Simulation summary

Calculations on CuAuF5 (No. 2) with r2SCAN meta-GGA yield a maximum local moment m_max of 0.75 Bohr magnetons and a volume magnetization μ0M of 0.00 T. With HSE06 hybrid DFT, we obtain for CaScNTe (No. 129) a V/N of 22 Å³ per atom. Calculations on LaPd3Pt2 (No. 38) with r2SCAN meta-GGA yield a V/N of 19 Å³ per atom. Calculations on ZrCo4P2 (No. 136) with r2SCAN meta-GGA yield a ΔEf of -0.7 eV per atom. Calculations on SrPdTeO6 (No. 149) with r²SCAN+rVV10 yield a crystal density of 5.54 g cm⁻³, an energy relative to competing phases of -59 meV atom⁻¹ and a crystal binding energy relative to isolated atoms of 4.46 eV per atom. With r²SCAN+rVV10, we obtain for V2OF5 (No. 1) a theoretical direct gap Eg^dir of 0.76 eV. Calculations on GdIr3Be2 (No. 191) with r2SCAN meta-GGA yield a shear modulus of 82 GPa and a tensile modulus of 215 GPa. Calculations on Ca4CoO5 (R-3m) with r²SCAN+U+rVV10 yield a V/N of 13 Å³ per atom. With r²SCAN+U+rVV10, we obtain for γ-FeO(OH) (No. 36) a magnetization M of 0.0 μB/atom. With r²SCANh, we obtain for Pb2TiTeO6 (No. 99) a magnetization M of 0.0 μB/atom. Calculations on Li2SiAs2 (No. 122) with HSE06 hybrid DFT yield a theoretical direct gap Eg^dir of 1.91 eV. Calculations on NaPF6 (No. 148) with r2SCAN meta-GGA yield a shear modulus of 10.9 GPa and a tensile modulus of 25 GPa. With DFT (PBE), we obtain for famatinite (Cu3SbS4) a magnetization M of 0.0 μB/atom. With r2SCAN meta-GGA, we obtain for MoOs3Si2 (No. 123) a crystal density of 14.98 g cm⁻³, a crystal binding energy relative to isolated atoms of 6.81 eV per atom and an electronic density of states at the Fermi level N(EF) of 0.446 per eV per atom. Measurements on Co2FeGe (Fm-3m) find a saturation moment per atom of 1.39 μB (at 4.2 or 5 K). Calculations on Heusler Co2FeGe (Fm-3m) with DFT (PBE) yield a maximum local moment m_max of 2.86 Bohr magnetons, a volume magnetization μ0M of 1.39 T, an absolute spin polarisation at the Fermi level of 47 % and a ferromagnetic stabilization energy relative to the lowest competing magnetic order of 97 meV per magnetic atom. With r²SCAN+U, we obtain for Ba2CoPtO6 (P-3m1) a V/N of 14 Å³ per atom.